Calculated properties

r2SCAN+rVV10 run on low-density amorphous form of SiO2, reaction Si-O + NH3 → Si-NH2 + H-O of one molecule with one Si-O bond, before reaction, molecule adjacent to a single bond of length 1.63 Å selected for low TS energy, target Si bound to 4 O, departing O bound to 2 Si with a bond angle of 125° (remark: the glass is a bond-switching model) finished: Si(attacked)–O(leaving) distance = 1.68 angstrom, d(Si–N) between the attacked atom and the N from the molecule = 2.00 angstrom, interatomic distance between the reacting molecule's N and the migrating H = 1.02 angstrom, separation between the departing oxygen and the hydrogen being transferred = 2.59 angstrom
DD-r2SCAN run on β-Ga2O3, Au replacing Ga, Ga site with O coordination number 6 and average bond distance 2.00 Å, supercell moment 1 μB for charge -1, 0 μB for charge -2 (remark: it has rearranged away from the named sites; one vibration describes it poorly; such barriers missed their lab check, and real ones can be far lower) finished: E_b,n (classical, CC diagram, q = -1 before capture) = 0.22 eV, electron capture barrier from Marcus theory (initial charge state -1) = 0.07 eV
PBE0-D3(BJ)/SMD//B3LYP-D4 with no outer waters run on aqueous-phase reaction [Ru(C2H8N2)(H2O)4]²⁺ + C2H8N2 → [Ru(C2H8N2)2(H2O)2]²⁺ + 2 H2O, ligand, in any protonation state: ethylenediamine (remark: the same calculation in ωB97M-V/SMD missed its lab check; the method's mean absolute error on like measurements is 10.0 log units) finished: lg K for complex formation at 25 °C = 21.7
rev-vdW-DF2 on r2SCAN+rVV10 geometries run on vitreous HfSiO4, reaction Si-O + NH3 → Si-NH2 + H-O of one molecule with one Si-O bond, bond with min. E_TS among those tested (remark: barely checked against measurements; a learned potential made the glass; probably about 0.2 eV too low, to judge by coupled cluster on molecules; the search is unsure in glasses with a metal; the attacked bond doesn't fully break; includes the molecule's move from another atom, where it may react more easily) finished: activation energy relative to the molecule's lowest-energy state next to the bond = 1.62 eV
r2SCAN run on MgZnO2 (Pmc21), Ru on Mg's site, an ordered alloy finished: net atomic charge of Ru from Bader analysis, defect charge state +3 = 1.94 e, net atomic charge of Ru from Bader analysis, defect charge state +2 = 1.66 e, net atomic charge of Ru from Bader analysis, defect charge state +1 = 1.52 e, net atomic charge of Ru from Bader analysis, defect charge state 0 = 1.09 e
PBEsol on r2SCAN geometries run on Ta2N (P-31m), Cd replacing N, most favorable crystallographically distinct site, rich conditions limited only by the pure elements or spontaneous vacancies, no other intermetallics or compounds included (remark: not checked against measurements) finished: solution energy of Cd under Ta-rich conditions, relative to bulk Cd = 7.30 eV, solution energy of Cd under N-rich conditions, relative to bulk Cd = 10.47 eV
rev-vdW-DF2 run on SiH2Cl2* on CsCl-structured RuSi(110), Ru/Si-terminated, precovered with 14.4 Si nm⁻², cell cross-section 0.97 nm^2 finished: net charge of the adsorbed species by Bader analysis = -0.04 e, work function shift upon adsorption = -0.12 eV, highest harmonic wavenumber of the adsorbate = 2211 cm⁻¹
r2SCAN run on CoSi2 (Fm-3m), interstitial O (O(i)) diffusion, highest TS for 3D diffusion, O coordination: 2 Si + 1 Co, off-lattice host Co finished: smallest ħω of the three localized O modes in a rigid host lattice = 32 meV, energy quantum of the second-highest of the three localised oxygen vibrations with the host held fixed = 75 meV, vibrational quantum hν of O in a rigid host (stiffest of three modes) = 78 meV
r2SCAN run on ZrSi2 (Cmcm), interstitial Ni (Ni(i)) diffusion, c < a < b setting finished: Q_B(Ni, TS) from Bader charge analysis = -0.79 e, magnetic moment of Ni at the transition state = 0 μ_B, relaxation volume ΔV_rel at the transition state = 11.7 Å3, shortest Ni-Si interatomic distance at the saddle point = 2.18 angstrom, shortest Ni-Zr interatomic distance at the saddle point = 2.76 angstrom
r2SCAN with half a core hole run on amorphous In-Ga-Zn oxide (In:Ga:Zn = 4:1:1), O atom (neighbours In at 2.04 Å (which has 5 O), In at 2.10 Å (5 O), In at 2.11 Å (5 O), In at 2.44 Å (7 O)), defect-free, quenched sample 7, rearranged to a lower form, 1 eV broadening, energy scale calibrated to ZnO's measured peak (remark: such values missed their lab check; a learned potential made the glass) finished: rising-edge energy at 0.25 Mb in the O K-edge absorption spectrum = 531.81 eV, centroid energy of the O K-edge absorption spectrum between 528 and 548 eV = 538.56 eV, energy position of peak 1 of 2 in the O K-edge X-ray absorption near-edge structure = 533.3 eV, O K-edge photoabsorption peak location (no. 2 of 2) = 539.1 eV
r2SCAN+rVV10 run on hydroxylated α-Al2O3 (0001) with a bridging OH density of 15.3 nm⁻², reaction O-Ta(NMe2)4* + H2O → O-Ta(NMe2)3(OH)* + HNMe2 (co-reactant's ligand exchange; following O-H* + Ta(NMe2)5 → O-Ta(NMe2)4* + HNMe2; the grafted Ta is bonded to one O of the surface), slab area 1.37 nm² per cell (remark: this method missed its lab check on barriers; a higher saddle may lie on the way) finished: ΔE‡ relative to the adsorbed reactants = 0.62 eV, barrier height measured from the separated reactants = -0.05 eV, reverse barrier from the adsorbed products = 1.30 eV
r2SCAN+rVV10 on rev-vdW-DF2 geometries run on bare monoclinic ZrO2(001), ordered monolayer of the carboxylic acid C9H18O2 (R-COOH → RCOO* + H*, R = octyl, H* on a surface anion), 3.73 molecules per nm², 1 per cell (remark: this kind of calculation missed its lab check; such changes were mostly too negative; the surface may rebuild to a lower form; includes a rearrangement of the surface) finished: ΔΦ (vacuum level shift, no band bending) = -1.69 eV